| formula | system | functional | EA [eV] | measured |
|---|---|---|---|---|
| c-BN | (110) slab, 3.8 Å thin film | r2SCAN+rVV10 | 5.43 | BN (cubic, F-43m): electron affinity = -0.3 eV |
| baddeleyite-type TaNO | (001) slab, 5.1 Å thin film | HSE06@PBE | 4.36 | - |